orthorhombic SiNCl (space group Pca2₁); r2SCAN+D4; ρ_calc 2.46 g cm⁻³; ΔE vs. competing phases -9 meV atom⁻¹
MgGaF5 (space group C2/c), (11-2) surface; r²SCAN; valence band maximum below the vacuum level 9.27 eV